At the rev-vdW-DF2 level, SiH(CH3)3 adsorbed on O-precovered Ru(0001) with 9.8 O atoms per nm² (1.02 nm² cell) (remark: this method missed its lab check on clean surfaces) shows an adsorption energy (negative values indicate binding) of -1.37 eV.